Simulation summary

SevenNet-l3i5 (machine-learned potential) run on HfZr2TiO8 (I-4), neutral Hf-on-Zr antisite (4-fold site), 24-atom cell, from the pure elements finished: formation energy = -0.58 eV
DFT-PBEsol run on TiVSi4 (Amm2, orthorhombic), (010) surface plane, t_film = 5.2 Å finished: work function = 4.58 eV